rev-vdW-DF2//r2SCAN+rVV10 predicts that the reaction Zn* + 2 F* + NH3(g) → Zn vacancy + ZnF2(NH3)(g) at a top Zn atom (originally bonded to 4 F and 1 O) on fluorinated wurtzite ZnO(10-10), with 11.9 F per nm² (1.34 nm² cell) (remark: not checked against measurements; the surface is metastable, as it has a lower form) has a ΔE_rxn per atom removed (overall reaction) of 1.38 eV.

optB88-vdW//rev-vdW-DF2 predicts that the reaction SiCl* → Cl* + Si* on Sc/Si-terminated ScSi(010) (axes c < a < b) (remark: the same calculation in rev-vdW-DF2 missed its lab check; a bond is so stretched that an adsorbate may be little more than its pieces) has an Ea from the adsorbed reactant of 0.00 eV.

RPBE//r2SCAN+rVV10 predicts that the etch reaction InF3(s) + Hacac(g) → InF2(acac)(g) + HF(g) of bulk InF3 [R-3c] (remark: only r2SCAN+rVV10 has a lab check's verdict) has a ΔE_rxn per atom removed (overall reaction) of 1.32 eV.

HSE06 gives a nearest-neighbor V_In–Hf_In pair in monoclinic IGZO (InGaZnO₄) [#10] (Ga and Zn ordered in rows, charge -1, spin 1/2, on the In site with 6 O at a mean 2.19 Å and the In site with 6 O at a mean 2.19 Å, about C1 symmetry, nucleus: In with 6 O at 2.09 to 2.27 Å, 2.23 Å from the atom with the most spin) (remark: the isotropic part lacks core polarization) an A_iso(¹¹⁵In) of -75.1 MHz and a b(¹¹⁵In) (A∥ = a + 2b) of -2.13 MHz.